crystal  method  remark  base-10 logarithm of the desorption rate constant in s⁻¹ at 200 °C  base-10 logarithm of the desorption rate constant in s⁻¹ at 300 °C  base-10 logarithm of the desorption rate constant in s⁻¹ at 400 °C
C₂H₂_ads on ruthenium (10-11)  detailed balance with unit sticking on optB88-vdW//rev-vdW-DF2  the same calculation in rev-vdW-DF2 missed its lab check on binding energies  -16.7  -10.9  -6.8